AgFeY3(010) slab (#11), 3.8 Å film by SG4 => electron work function 2.81 eV
Sc5SiSe4(100) slab (#87), 4.3 Å film by optB88-vdW => electron work function 3.52 eV
Cu3Pt4W(100) slab (#139), 5.8 Å film by LDA => electron work function 5.29 eV
PtSrSb(11-20) slab (#187), 11.3 Å film by MS-B86bl => electron work function 3.63 eV
La3CSb(10-10) slab (#194), 12.1 Å film by r2SCAN => electron work function 2.99 eV
Ni3SrGe2(10-10) slab (#194), 6.9 Å film by HISS => electron work function 4.16 eV
Ir2CoGe4, (110) film, about 10 Å thick (on the ordered crystal's own axes) by optB88-vdW => electron work function 4.85 eV
Ru4YP2(001) slab (#136), 9.4 Å film by LDA => electron work function 4.54 eV
Ti2W2C3 (C2/m), (001) surface, 10.3 Å film by SCAN+rVV10 => electron work function 4.17 eV
GaPtSi(101) slab (#129), 10.1 Å film by PBEsol => electron work function 4.78 eV
AlCoVTi(110) slab (#216), 4.2 Å film by r2SCAN => electron work function 4.06 eV
AlAg4(110) slab (#87), 9.0 Å film by PBEsol => electron work function 4.17 eV